DFT results

crystal & symmetry & functional & result \\
\hline
Cs2CrP2 & Cmcm & r2SCAN+rVV10 & theoretical density 3.99 g/cm3; decomposition energy (negative if stable) 217 meV/atom; cohesive energy 2.80 eV atom⁻¹; density of states at the Fermi energy 0.50 per eV per atom \\
Na2MnS2 & Ibam & DFT (PBE) & largest site-resolved magnetic moment 3.59 Bohr magnetons; saturation magnetization 0.00 T; FM stabilisation energy against the most favourable competing order -445 meV per magnetic atom \\